DFT results

compound & space group & case & theory & remark & E$_{form}$ [eV atom⁻¹] \\
\hline
lithium silver tin germanide (Li$_2$Ag$_4$SnGe) & P4/nmm, no. 129 & 2/2 SL & vdW-DF-C09 & doubtful: it includes the strain energy of another functional's geometry & -0.19 \\
BaSrZrSnO$_6$ & Pmm2, no. 25 & 2/2 SL & MACE-MPA-0+D3(BJ) (machine-learned potential) & - & -2.96 \\
indium aluminum gallium antimonide (In$_2$AlGaSb$_4$) & R3m, no. 160 & 2/2 SL & PBE+D3(BJ) & - & -0.06 \\